Simulation summary

| Formula | Symmetry | Case | Functional | Surface energy [J/m2] |
|---|---|---|---|---|
| ReWC2 | P6_3/mmc | (21-30) facet | DFT (r2SCAN) | 3.48 |
| Mg3ZrB6O14 | Cm | (010) surface | DFT (r2SCAN) | 1.68 |
| HgZnO2 | R-3m | (01-12) surface | DFT (r2SCAN) | 0.38 |
| Ni4CoFe | Pmmm | (021) facet | DFT (r2SCAN) | 2.49 |